Simulation summary

When Hf(OEt)4 adsorbed on α-cristobalite SiO2(101) with 2.4 OSiMe3 and 2.4 OH per nm² (not dissociated, surface concentration 0.61E14 cm-2) is calculated with r2SCAN+rVV10 (remark: one of several forms of this termination), the d_min(H···O) for O-H···O hydrogen bonds donated by the surface is 1.78 Å, the largest change in hafnium-oxygen bond length on adsorption is 0.044 Å and the largest change in carbon-oxygen bond length on adsorption is 0.029 Å.

We ran r2SCAN+rVV10 on adsorption system of HO₂ on hydroxylated Al₂O₃(0001) (α phase), 15.3 bridging OH nm^-2 (not dissociated, surface concentration 0.73E14 cm-2) and found that its shortest H-bond donated by the adsorbate (O–H···O, H···acceptor distance) is 1.44 Å, its largest change in oxygen-hydrogen bond length on adsorption is 0.080 Å and its largest change in O–O bond distance upon adsorption is -0.002 Å.

We ran r2SCAN+rVV10 on CF3COOH adsorbed on amorphous Si3N4 with 4.3 NH2 and 4.3 NH per nm² (coverage 0.86 per nm², intact) (remark: one small patch, and a learned potential made the glass; the surface is metastable, as it has a lower form; at best metastable, as a reacted form is lower in r2SCAN+rVV10) and found that its shortest donor-H-to-acceptor distance in O-H···N hydrogen bonds from the adsorbate is 1.54 Å, its largest change in oxygen-hydrogen bond length on adsorption is 0.100 Å, its largest change in carbon-oxygen bond length on adsorption is -0.040 Å and its largest change in carbon-fluorine bond length on adsorption is 0.012 Å.